Computed values

* Hf5CrN6 in C2/m: PBEsol+DMFT (remark: not the ground state) largest screened d-shell local moment in the paramagnetic phase 2.296 μ_B, max. d-shell μ_inst 2.641 μ_B
* TbPdC2 in Amm2: SevenNet-0 (machine-learned potential) volume per atom 14 Å³/atom
* Li5CoSeO2 in P4/mmm: MACE-MPA-0 (machine-learned potential) stiffness matrix element C44 27.21 GPa, Hill-averaged Poisson ratio 0.256, vL (polycrystal) 5.778 km/s, vt (polycrystal) 3.310 km/s, Debye temperature ΘD from the average sound velocity 456.8 K
* MgH12TeO9 in R3: GGA-PBEsol polycrystalline shear modulus in the Voigt-Reuss-Hill approximation 18.65 GPa, isotropic Young's modulus in the Voigt–Reuss–Hill (VRH) scheme 48.37 GPa, stiffness matrix element C11 87.88 GPa, stiffness matrix element C12 42.57 GPa, stiffness matrix element C13 15.13 GPa